1. clean Si(001)-2×1, reaction C2H4(g) → C2H4* (addition to dangling bonds; one C atom bonds to each site) at neighbouring atoms of two dimers in one row (bare Ge and bare Ge), 2.36 nm² cell: r2SCAN+rVV10 (remark: a state with two lone dangling bonds may have a lower, spin-polarized form) shorter of the two new C-Ge bond distances in the product 2.03 Å, product C–Ge distance for the longer of the two bonds formed in the reaction 2.04 Å